Computed values

formula  space group  case  theory  remark  result
Mg3V2O8  R-3m  Al on Mg's site  r2SCAN with HSE06 band edges  -  transition level above valence band (+1/0) 4.00 eV; transition level below conduction band (+1/0) 0.98 eV
lanthanum magnesium antimonide La₆Mg₂₃Sb  Fm3̄m  (1 1 1) slab, top layer 3 Mg, then 3 La  r2SCAN  -  work function 3.44 eV
diamond cubic Si  Fd3̄m  substitutional nitrogen impurity paired with a substitutional germanium impurity (N_Si–Ge_Si)  r2SCAN  -  lowest energy found relative to the nearest pair (charge +1, 3.85 Å apart) 0.00 eV; lowest energy found relative to the nearest pair (charge +1, 4.52 Å apart) 0.03 eV; lowest energy found relative to the nearest pair (charge +1, 5.45 Å apart) 0.02 eV
cesium manganese arsenide CsMnAs  P4/nmm  -  r2SCAN+rVV10  -  magnetic moment 0.00 μB/atom
monoclinic Gd2O3  C2/m  (20-1) surface, ending in O over O and 2 Gd, from the bulk band edges  HSE06  -  ionization potential 6.97 eV
Zr-Ru-In compound Zr₃Ru₄In  R3̄m  (011̄2) slab, top layer 2 Ru, then 2 Zr and, on the other side, top layer ZrIn, then 2 Ru  r2SCAN  -  mean surface energy 2.56 J/m²; mean tensile surface stress averaged over directions 2.8 N/m
Pd-Cu-Al compound Pd₃CuAl₄  R3  (112̄0) slab, top layer Al, then PdAl and, on the other side, top layer Al, then CuAl  r2SCAN  -  mean surface energy 1.78 J/m²; mean tensile surface stress averaged over directions 1.7 N/m
α-quartz SiO₂  -  nitrogen on the oxygen site paired with nitrogen on the oxygen site (N_O–N_O)  HSE06  the host may rearrange around N_O–N_O(+2)  net spin moment (charge +2) 0 μB
zinc indium tin antimonide ZnIn₂SnSb₄  I4̄2m  (1 0 1) slab, top layer half a plane of Zn, then Sb, from the bulk band edges  r2SCAN+rVV10  -  electron affinity 4.46 eV
rock-salt CrN  Fm-3m  (210) surface, ending in CrN over CrN  r2SCAN  -  outer atoms move out from slab middle (N) -0.06 Å; outer atoms move out from slab middle (Cr) -0.15 Å
Sc₆TeO₁₂  R3̄  native scandium interstitial (Scᵢ), growth conditions most conducive to defect formation  r2SCAN with HSE06 band edges  further charges may be stable  formation energy with Fermi level in mid gap 4.45 eV
Cu2HgSnTeS3  Cm  (20-1) surface, ending in HgS2 over Sn and, on the other side, ending in Cu2TeS over Sn  r2SCAN  -  mean surface energy 0.36 J/m²; mean tensile surface stress averaged over directions 0.8 N/m
WC-type TaN  P6̄m2  diffusion of the Ga_Ta-v_Ta complex  r2SCAN  -  migration barrier (within the (0 0 1) plane) 3.28 eV; top of the highest hop in which the guest moves 0.76 eV; upper bound on the migration barrier (in all three dimensions) 4.24 eV
Ca3ZrSi2O9  P21/c  Ca vacancy, site 4e at 0.36 0.08 0.39  r2SCAN with HSE06 band edges  -  zero phonon line (electron capture at charge -1) 4.48 eV; relaxation energy (electron capture at charge -1) 1.28 eV; mean phonon energy (electron capture at charge -1) 73 meV; lower bound on the Huang Rhys factor (electron capture at charge -1) 17.6; classical barrier to nonradiative capture (electron capture at charge -1) 2.00 eV; emission peak if radiative (electron capture at charge -1) 3.20 eV
CaAl₂O₄-II(0 0 1)  -  top layer 2 O, then O  r2SCAN  -  outer atoms move out from slab middle (O) -0.17 Å
KBaAsO₄(1 0 0)  Pnma  top layer Ba (out of BaO), then O (out of BaO), K, O, 2 O, As, As, 2 O, O, K, BaO, BaO and K, from the bulk band edges  HSE06  -  ionization potential 5.53 eV
antimonselite (Sb₂Se₃)  -  tin on the antimony site (Sn_Sb), 4c site at fractional coordinates (0.36, 0.25, 0.96), growth optimized for forming this defect  r2SCAN+rVV10 with HSE06 band edges  further charges may be stable  formation energy with Fermi level at valence band top (charge +1) 0.04 eV; formation energy with Fermi level at valence band top (charge 0) 0.56 eV; formation energy with Fermi level at valence band top (charge -1) 0.95 eV
InCrO4F  C2/m  (11-1) surface, ending in O (out of CrO) over Cr (out of CrO) and 2 O, from the bulk band edges  r2SCAN  -  ionization potential 9.20 eV
BaSr₂GaO₄F(1 1 2)  I4/mcm  top layer half a plane of Ba₂Sr₂O₂, then 2 O, from the bulk band edges  HSE06  -  electron affinity -1.79 eV
Ge  -  Ni migration by the interstitial mechanism, diamond-cubic, charge 0  RPA+ on r2SCAN's orbitals  -  migration barrier (in all three dimensions) 0.30 eV
zirconium cobalt boride ZrCo₃B₂  P6/mmm  (101̄0) slab, top layer B, then 2 Co  r2SCAN  -  work function 5.33 eV
m-ZrO₂  -  missing zirconium atom paired with hafnium on the zirconium site (v_Zr–Hf_Zr)  HSE06  the host may rearrange around Hf_Zr–v_Zr(0); Hf_Zr–v_Zr can rearrange into a lower defect; shallow levels aren't counted  highest stable charge 0 e
barium sulfide BaS₃  P2₁2₁2  (1 1 1) slab, top layer S, then Ba, from the bulk band edges  r2SCAN+rVV10  -  electron affinity 3.48 eV
scandium molybdenum oxide Sc₆MoO₁₂  R3̄  (101̄1) slab, top layer 2 O, then Sc  r2SCAN  -  filled surface states above valence top 0.59 eV; tensile surface stress averaged over directions -2.2 N/m